DFT results

Calculations on F-substituted AlN(0001) (9.0 NH2 replaced per nm², top Al initially 75% NH2-capped and 25% NH3-capped) (simulation cell with a 1.00 nm² cross-section parallel to the surface) with r2SCAN+rVV10 (remark: from a provisional projection; the polar slab has an unscreened field) yield a mean F-Al ICOHP (added F bonded to 1 Al) of -7.48 eV and a mean F-Al bond order ICOBI (added F bonded to 1 Al) of 0.59.

Calculations on α-Al2O3(0001) (initially bare) after replacement of 2.9 O/nm² with 2 F per O (simulation cell with a 1.37 nm² cross-section parallel to the surface) with r2SCAN+rVV10 (remark: from a provisional projection) yield a mean F-Al ICOHP (added F bonded to 2 Al) of -5.02 eV and a mean F-Al bond order ICOBI (added F bonded to 2 Al) of 0.37.

With r2SCAN+rVV10, we obtain for initially bare Al(100), after adsorbing 3.1 F per nm² (1.27 nm² cell) (remark: a rebuilt layer, which a real surface needn't reach; from a provisional projection) a mean F-Al ICOHP (added F bonded to 2 Al, with at least one of those over 0.6 Å above it) of -4.65 eV and a mean F-Al bond order ICOBI (added F bonded to 2 Al, with at least one of those over 0.6 Å above it) of 0.37.